Crystal; Symmetry; System; Method; Mean transverse strain ε_trans [%]
Sn₂In₂Ag; I4/mmm, No. 139; +2% uniaxial deformation along [110]; GGA-PBEsol; -0.744